Calculated properties

r2SCANh gives Pd3SnO8 in P2_1/c, No. 14 a computed band gap of 1.06 eV.

DFT-HSE06 gives InAl3P4 in Pmn2_1, No. 31 a net magnetic moment of 0.00 μB per atom.